First-principles data

β-Si<sub>3</sub>N<sub>4</sub> [P6<sub>3</sub>/m], Fe substituting for Si (Fe<sub>Si</sub>), charge 0, spin 2, about Cs symmetry, nucleus: N with 2 Si at 1.73 to 1.74 Å and 1 Fe at 1.81 Å, 1.81 Å from the atom with the most spin by DD-PBE0 on HSE06 geometries (remark: the ground state is unsure) → isotropic part of the nitrogen-14 hyperfine tensor -1.28 MHz, nitrogen-14 anisotropic hyperfine parameter (A∥ − a)/2 -2.47 MHz, spin density integrated over the atom's Voronoi cell -0.032 electrons